DFT results

PBEsol predicts that monoclinic Mg2B3 (space group C2/m, monoclinic) has a calculated density of 2.037 g/cm3, an average nearest-neighbour interatomic distance of 1.896 Å, an a-axis length of 5.009 Å, a b-axis lattice constant of 4.934 Å, a length of lattice vector c of 5.374 Å and an angle between the a and c axes of the conventional cell of 95.92 degrees. r2SCAN predicts that rhombohedral In2GeO (space group R-3m, rhombohedral) has a calculated density of 6.721 g/cm3, an average nearest-neighbour interatomic distance of 2.505 Å, an a-axis length of 3.219 Å, a length of lattice vector c of 52.56 Å and a mean distance d_avg of the 6 nearest atoms from the Ge site of 3.116 Å. Experimentally, InSbO4 (tetragonal, P42/mnm) has a density of 6.89 g/cm³ (calculated from lattice parameters). HSE06 gives tetragonal InSbO4 (space group I-4, tetragonal) a calculated density of 3.519 g/cm3, an average nearest-neighbour interatomic distance of 1.896 Å, an a-axis length of 5.860 Å, a length of lattice vector c of 8.261 Å and a mean distance d_avg of the 4 nearest atoms from the Sb site of 1.869 Å. r2SCAN gives Ta3Ti2CN4 (space group P-6m2) a calculated density of 11.09 g/cm3, an average nearest-neighbour interatomic distance of 2.186 Å, an a-axis length of 2.946 Å, a length of lattice vector c of 14.07 Å and a mean distance d_avg of the 6 nearest atoms from the Ti site of 2.200 Å. HSE06 predicts that Rb2BiOF5 (space group I4mm) has a calculated density of 4.244 g/cm3, an average nearest-neighbour interatomic distance of 2.236 Å, an a-axis length of 6.278 Å and a mean distance d_avg of the 12 nearest atoms from the Rb site of 3.267 Å. HSE06 predicts that Au2ZnSiS4 (space group I-4) has a calculated density of 6.209 g/cm3, an average nearest-neighbour interatomic distance of 2.264 Å, an a-axis length of 5.600 Å, a length of lattice vector c of 10.50 Å and a mean distance d_avg of the 4 nearest atoms from the S site of 2.385 Å. r2SCAN gives rhombohedral ordered SrS0.5Se0.5 (space group R-3m, rhombohedral) a calculated density of 4.061 g/cm3, an average nearest-neighbour interatomic distance of 3.065 Å, an a-axis length of 4.357 Å, a length of lattice vector c of 21.36 Å and a mean distance d_avg of the 6 nearest atoms from the Sr site of 3.082 Å. r2SCAN predicts that Cd4Zn3Se7 (space group R3m) has a calculated density of 5.438 g/cm3, an average nearest-neighbour interatomic distance of 2.533 Å, an a-axis length of 4.181 Å, a length of lattice vector c of 72.52 Å and a mean distance d_avg of the 4 nearest atoms from the Se site of 2.573 Å. r2SCAN predicts that orthorhombic ordered Mo0.375W0.625 (space group Cmmm, orthorhombic) has a calculated density of 15.86 g/cm3, an average nearest-neighbour interatomic distance of 2.736 Å, an a-axis length of 6.327 Å, a b-axis lattice constant of 8.948 Å, a length of lattice vector c of 4.466 Å and a mean distance d_avg of the 8 nearest atoms from the Mo site of 2.738 Å. HSE06+D3 predicts that tetragonal MoS3 (space group P4/ncc, tetragonal) has a calculated density of 3.347 g/cm3, an average nearest-neighbour interatomic distance of 2.106 Å, an a-axis length of 5.722 Å, a length of lattice vector c of 11.65 Å and an average nearest-neighbor distance around Mo (CN = 5) of 2.284 Å. HSE06 gives monoclinic ordered Hf0.5Zr0.5Si2C3 (space group Cm, monoclinic) a calculated density of 5.222 g/cm3, an average nearest-neighbour interatomic distance of 1.927 Å, an a-axis length of 5.570 Å, a b-axis lattice constant of 9.889 Å, a length of lattice vector c of 5.569 Å and an angle between the a and c axes of the conventional cell of 109.7 degrees. r2SCAN gives trigonal Al6As5N (space group P31m, trigonal) a calculated density of 3.783 g/cm3, an average nearest-neighbour interatomic distance of 2.224 Å, an a-axis length of 6.660 Å, a length of lattice vector c of 6.291 Å, an average nearest-neighbor distance around N (CN = 4) of 1.961 Å and an average nearest-neighbor distance around As (CN = 4) of 2.453 Å. r2SCAN predicts that orthorhombic BaCaSnSb2 (space group Cmc2_1, orthorhombic) has a calculated density of 4.995 g/cm3, an average nearest-neighbour interatomic distance of 3.104 Å, an a-axis length of 4.427 Å, a b-axis lattice constant of 19.03 Å, a length of lattice vector c of 8.519 Å and a mean distance d_avg of the 4 nearest atoms from the Sn site of 3.196 Å. r2SCAN gives monoclinic GaB3As2BiSb (space group Cm, monoclinic) a calculated density of 6.386 g/cm3, an average nearest-neighbour interatomic distance of 2.230 Å, an a-axis length of 12.50 Å, a b-axis lattice constant of 3.742 Å, a length of lattice vector c of 6.569 Å and an angle between the a and c axes of the conventional cell of 99.59 degrees. r2SCAN predicts that rhombohedral MnCo3 (space group R-3m, rhombohedral) has a calculated density of 8.209 g/cm3, an average nearest-neighbour interatomic distance of 2.490 Å, an a-axis length of 2.590 Å, a length of lattice vector c of 24.20 Å and a mean distance d_avg of the 12 nearest atoms from the Mn site of 2.572 Å. HSE06 gives B4As3P (space group Cm) a calculated density of 4.756 g/cm3, an average nearest-neighbour interatomic distance of 2.012 Å, an a-axis length of 12.38 Å, a b-axis lattice constant of 3.313 Å, a length of lattice vector c of 5.741 Å and an angle between the a and c axes of the conventional cell of 117.6 degrees. HSE06 gives orthorhombic LaAgTe2 (space group P2_12_12_1, orthorhombic) a calculated density of 6.281 g/cm3, an average nearest-neighbour interatomic distance of 2.957 Å, an a-axis length of 4.877 Å, a b-axis lattice constant of 7.237 Å, a length of lattice vector c of 15.04 Å and an average nearest-neighbor distance around La (CN = 9) of 3.414 Å. r2SCAN predicts that MgCaNi2P2 (space group P-3m1) has a calculated density of 4.433 g/cm3, an average nearest-neighbour interatomic distance of 2.458 Å, an a-axis length of 3.952 Å, a length of lattice vector c of 6.749 Å and a mean distance d_avg of the 14 nearest atoms from the Ca site of 3.125 Å. r2SCAN gives monoclinic NiCu3Ag (space group Cm, monoclinic) a calculated density of 9.590 g/cm3, an average nearest-neighbour interatomic distance of 2.515 Å, an a-axis length of 8.191 Å, a b-axis lattice constant of 3.662 Å, a length of lattice vector c of 5.806 Å and an angle between the a and c axes of the conventional cell of 134.7 degrees. r2SCAN predicts that trigonal ordered Hg0.375Zn0.625S0.875Se0.125 (space group P3m1, trigonal) has a calculated density of 5.749 g/cm3, an average nearest-neighbour interatomic distance of 2.391 Å, an a-axis length of 3.952 Å, a length of lattice vector c of 26.31 Å and a mean distance d_avg of the 4 nearest atoms from the Hg site of 2.528 Å. In the lab, CrB (orthorhombic, Cmcm) shows a density of 6.17 g/cm³. r2SCAN gives orthorhombic CrB (space group Pnma, orthorhombic) a calculated density of 6.325 g/cm3, an average nearest-neighbour interatomic distance of 1.953 Å, an a-axis length of 5.453 Å, a b-axis lattice constant of 2.906 Å, a length of lattice vector c of 4.162 Å and a mean distance d_avg of the 7 nearest atoms from the Cr site of 2.176 Å. r2SCAN gives tetragonal ordered Cs0.5K1.5S (space group P-4m2, tetragonal) a calculated density of 2.351 g/cm3, an average nearest-neighbour interatomic distance of 3.281 Å, an a-axis length of 5.395 Å, a length of lattice vector c of 7.629 Å and a mean distance d_avg of the 8 nearest atoms from the S site of 3.305 Å. r2SCAN predicts that KScTe2 (space group P63/mmc) has a calculated density of 4.312 g/cm3, an average nearest-neighbour interatomic distance of 3.097 Å, an a-axis length of 4.297 Å, a length of lattice vector c of 16.34 Å and a mean distance d_avg of the 6 nearest atoms from the K site of 3.498 Å. r2SCAN predicts that tetragonal ZrNb3C4 (space group I4/mmm, tetragonal) has a calculated density of 7.447 g/cm3, an average nearest-neighbour interatomic distance of 2.259 Å, an a-axis length of 4.536 Å, a length of lattice vector c of 9.062 Å and a mean distance d_avg of the 6 nearest atoms from the Nb site of 2.265 Å.